Computed values

HSE06 on r2SCAN geometries gives an O atom (neighbours Ga at 1.82 Å (which has 4 O), Ga at 1.89 Å (5 O), Ga at 1.89 Å (4 O); 3.89 Å from the defect) at interstitial H (charge -1; as H on metal; nearest metals Ga at 1.6 Å, Ga at 2.3 Å, Ga at 2.4 Å, Ga at 2.9 Å and In at 3.2 Å) in amorphous ternary oxide containing indium and gallium in a mole ratio of 1 to 5 (remark: such values missed their lab check; a learned potential made the glass; usually not the lowest form at this charge) a nuclear quadrupole coupling constant C_Q of ¹⁷O of 5.94 MHz and a quadrupolar asymmetry parameter ηQ of 0.40.

LDA predicts that Ba- and Ta-codoped o-ZrO₂ (Pca2₁), Ba at 6.25% and Ta at 12.5% of the cation sublattice (no applied stress, random alloy modelled by one Zr₂₆Ta₄Ba₂O₆₄ SQS, single-domain, axis convention: 1 the longest axis, 3 parallel to P on the fluorite-referenced branch) (remark: not checked against measurements) has a C11 of 349 GPa, a C22 of 342 GPa, a C33 of 328 GPa, a C23 of 123 GPa, a C13 of 115 GPa and a C12 of 148 GPa.